r2SCAN+rVV10 gives a surface Ta atom (bonded to H and 10 Ta, and to P of the adsorbate; 0.1 Å above the adsorbate-free surface's top heavy atom; Ta-Ta 2.78 to 3.55 Å, Ta-adsorbate P 2.43 Å; one of 2 alike) beside reacted PH3 (split into P (on Ta) and 3 × H (on Ta)) on uncovered (110) face of tantalum (at a coverage of 0.81/nm²) (remark: other products may be lower) a r(Ta-H) of 2.05 Å.